| crystal | symmetry | functional | absorption cross section per particle volume (C_abs/V) for a small sphere immersed in water, 400 to 700 nm [μm²/μm³] | absorption cross section per particle volume (C_abs/V) for a small sphere immersed in water, 700 to 1350 nm [μm²/μm³] |
|---|---|---|---|---|
| Sc-Pt-Sn compound Sc4Pt2Sn | P6_3/mmc | r2SCAN | 19 | 6.7 |
| nickel aluminum germanide Ni6AlGe | P4/mmm | r2SCAN | 17 | 2.6 |
| Ba-Pt-Sn compound Ba2PtSn3 | Fmmm | r2SCAN | 16 | 5.6 |
| Sc-Zr-Ir compound Sc2ZrIr3 | P4/mmm | r2SCAN | 18 | 4.2 |
| Co-Ni-Al compound CoNiAl2 | P4/mmm | r2SCAN | 18 | 10 |
| Ta-Co-Ga compound TaCoGa5 | P4/mmm | r2SCAN | 14 | 5.6 |
| AgGaAl2 | P4/mmm | r2SCAN | 4.3 | 1.3 |
| iron molybdenum silicide Fe2MoSi | P4/mmm | r2SCAN | 11 | 3.3 |
| Ca2PtCuAl4 | Amm2 | r2SCAN | 18 | 6.8 |
| Zr10Ge7 | P-31m | r2SCAN | 13 | 5.8 |
| calcium zinc gallium germanide Ca2Zn3GaGe4 | P-4m2 | r2SCAN | 11 | 4.9 |
| 1T-cobalt diselenide | - | r2SCAN+rVV10 | 17 | 6.8 |
| La5PTe5 | C2/m | r2SCAN+rVV10 | 6.7 | 11 |
| palladium gold selenide Pd8Au2Se | Imm2 | r2SCAN | 18 | 4.2 |
| Rh4La2Ge3As | P-4m2 | r2SCAN | 19 | 6.2 |
| V-Ir-Pt compound VIr2Pt | Ama2 | r2SCAN | 5.8 | 2.7 |
| Pd6Au5As | Immm | r2SCAN | 20 | 4.5 |
| GeIrO4 | Cmmm | r2SCAN | 3.4 | 13 |
| Nb5Rh4Pd | P4/mmm | r2SCAN | 11 | 4.4 |
| cobalt silicide Co3Si4 | Pnma | r2SCAN | 11 | 3.5 |
| Co-Al compound CoAl5 | I4/mcm | r2SCAN | 7.0 | 2.9 |
| Ca-Sc-Zn compound CaSc3Zn4 | P4/mmm | r2SCAN | 19 | 8.8 |
| strontium ruthenium copper nitride Sr2RuCuN | P4/mmm | r2SCAN | 29 | 7.1 |
| ScCuAl5 | P4/mmm | r2SCAN | 10 | 5.8 |
| hafnium manganese boride Hf2MnB2 | P4/mbm | r2SCAN | 10 | 5.4 |
| W-Ni-Cu compound WNi6Cu | P4/mmm | r2SCAN | 9.8 | 2.4 |
| Nb6RhC4 | Cmcm | r2SCAN | 14 | 4.5 |
| Sc-Pd-Cu compound Sc3PdCu8 | P3m1 | r2SCAN | 20 | 5.4 |
| Pd-In-Sn compound Pd9In2Sn | P4/mmm | r2SCAN | 15 | 3.7 |
| Ir3La8PTe4 | R-3m | r2SCAN+rVV10 | 7.9 | 6.2 |
| Ti-Ga-Al compound Ti4GaAl | C2/m | r2SCAN | 12 | 4.6 |
| Y-Mg-Pd compound YMgPd6 | P4/mmm | r2SCAN | 13 | 7.4 |